formula; space group; functional; energy separation to the next band at the valence band maximum [eV]
K2Nb3Cl9; C2/m, #12; a calculation of effective masses (r2SCAN on HSE06's structure, without spin-orbit coupling); 0.98
Bi6ZrO12; P1, #1; a calculation of effective masses (r2SCAN on HSE06's structure, without spin-orbit coupling); 0.35
rutile-type ZrO2; -; a calculation of effective masses (r2SCAN on HSE06's structure, without spin-orbit coupling); 0.55
Sr7W4O19; C2/m, #12; a calculation of effective masses (r2SCAN on HSE06's structure, without spin-orbit coupling); 0.07